r2SCAN+rVV10 gives Si<sub>2</sub>HI (P2<sub>1</sub>) a mean electron mass of 0.33 m_e.